Computed values

crystal	system	theory	result
the fifth intermediate in the aqueous cleavage of the Si-N bond of Si(NH2)3-N(CH3)2 (a cluster model of SiCN) by water (helped by H3PO4)	3 further explicit waters, etchant at 1 mol/L, associative path; at this point: adduct	B3LYP-D4/C-PCM	Si–N(leaving group) distance 2.008 Å; d(Si–O) of the new bond 1.664 Å; angle subtended at the central atom by the added group and the leaving group 90 deg
the reactant complex of the gas-phase reaction Hf(N(CH3)2)3Cp + cyclo[OSiH2OSiH2] → Hf(OSiH2OSiH2N(CH3)2)(N(CH3)2)2Cp	singlet; second reactant: a molecular model of a siloxane ring of two Si; surface modeled: silica	ωB97X-D3(BJ)	Si–N separation for the bond created by the reaction 1.83 Å; Si-N Mayer bond order (bond formed by the reaction) 0.79